| Compound | Space group | System | Theory | Ionisation energy [eV] |
|---|---|---|---|---|
| beta-SnB4O7 | - | (100) slab, outermost layer half a plane of SnO, subsurface B, from the bulk band edges | DFT (r2SCAN) | 5.61 |
| BaYCuS3 | Cmcm | (011) surface, ending in Cu over S, from the bulk band edges | DFT (r2SCAN) | 5.32 |
| Ba3Ga2ZrO8 | P-3m1 | (10-10) surface, ending in BaGaO2 over 2 O, from the bulk band edges | hybrid DFT (HSE06) | 5.54 |
| Li2MnSiO4 | Pmn21 | (010) surface, ending in Li2O2 over MnSiO, from the bulk band edges | hybrid DFT (HSE06) | 5.97 |
| Sr6ScGa(BO3)6 | R-3 | (11-20) slab, outermost layer SrO, subsurface Sr, from the bulk band edges | hybrid DFT (HSE06) | 5.11 |
| ilmenite CdSnO3 | R-3 | (01-12) surface, ending in O over O and Cd, from the bulk band edges | hybrid DFT (HSE06) | 7.51 |
| Ba2Cu(PO4)2 | C2/m | (20-1) surface, ending in Ba over O, from the bulk band edges | DFT (r2SCAN) | 4.61 |
| Ba6Hf5S16 | I4/mmm | (001) slab, outermost layer S, subsurface Ba, from the bulk band edges | hybrid DFT (HSE06) | 4.56 |
| Ca2YGaTe5 | Cmc21 | (100) surface, ending in Ca2YGaTe5 over Ca2YGaTe5, from the bulk band edges | r2SCAN+rVV10 | 5.20 |
| KBe2B3O7 | C2/c | (11-2) slab, outermost layer KBeO, subsurface Be, from the bulk band edges | hybrid DFT (HSE06) | 7.68 |
| Ta2O5 | Pmmn | (110) slab, outermost layer O, subsurface TaO, from the bulk band edges | DFT (r2SCAN) | 6.92 |
| SrBr2 | Pnma | (101) slab, outermost layer half a plane of Br, subsurface Sr, from the bulk band edges | hybrid DFT (HSE06) | 8.23 |
| antifluorite Li2Se | Fm-3m | (110) surface, ending in half a plane of Li2Se over Li2Se, from the bulk band edges | hybrid DFT (HSE06) | 5.68 |
| CdSb2 | Pna21 | (110) slab, outermost layer Cd, subsurface CdSb2, from the bulk band edges | hybrid DFT (HSE06) | 4.73 |
| Cu2MgGeTe4 | I-42m | (110) slab, outermost layer Te, subsurface 2 Cu, from the bulk band edges | hybrid DFT (HSE06) | 5.74 |
| La5O2NS4 | C2/m | (010) slab, outermost layer La5O2NS4, subsurface La5O2NS4, from the bulk band edges | DFT (r2SCAN) | 4.04 |
| Sr2AgAuO4 | C2/m | (010) slab, outermost layer O, subsurface 2 Sr, from the bulk band edges | hybrid DFT (HSE06) | 4.18 |
| AgCuInGaTe4 | I-4 | (101) slab, outermost layer Te, subsurface Ga, from the bulk band edges | r2SCAN+rVV10 | 5.03 |
| PdF2-type MgF2 | - | (110) slab, outermost layer F, subsurface Mg2F2, from the bulk band edges | hybrid DFT (HSE06) | 10.24 |
| BaSr3Ti4O12 | P4/mmm | (001) slab, outermost layer BaO, subsurface TiO2, from the bulk band edges | DFT (r2SCAN) | 3.00 |
| Ag2HgSnSeS3 | Cm | (110) slab, outermost layer half a plane of Hg, subsurface S, from the bulk band edges | hybrid DFT (HSE06) | 5.97 |
| Ba3Zn6Si4TeO20 | C2/m | (100) surface, ending in 3 O over BaZn2Te, from the bulk band edges | DFT (r2SCAN) | 6.66 |
| NiSc7Cl12 | R-3 | (11-20) slab, outermost layer Cl, subsurface Cl and Cl, from the bulk band edges | DFT (r2SCAN) | 3.84 |
| SrAgAsO4 | Cmcm | (112) surface, ending in O over O, from the bulk band edges | hybrid DFT (HSE06) | 6.24 |